At the WC level, BaSrZrTiO6 (F-43m, #216) (remark: doubtful: the cell and its end members may not have kept one structure) shows an excess enthalpy over a mechanical mixture of Fm-3m Ba2ZrTiO6 and Fm-3m Sr2ZrTiO6 of 4.340 meV per atom.